Simulation summary

Task: estimate the DFT-PBEsol result for Niᵢ in cubic In₂O₃ (charge state +4).
Answer: on-site IFC of Ni (softest axis) 28.4 eV/Å², Ni self-force constant in the principal direction of intermediate stiffness 31.4 eV/Å² and on-site force constant of Ni along the stiffest direction 31.4 eV/Å²